Computed values

At the DFT (PBEsol) level, ScGaSi2O7 (C2, no. 5) shows a one-third of the trace of the high-frequency dielectric tensor of 3.561 and a long-wavelength refractive index n_∞ averaged over polarisation directions of 1.887. At the r2SCAN meta-GGA level, the (10-10) facet of Hf3Zr3AuSb2 (P-62m, no. 189) (slab thickness = 13.3 Å) shows a work function of 4.01 eV.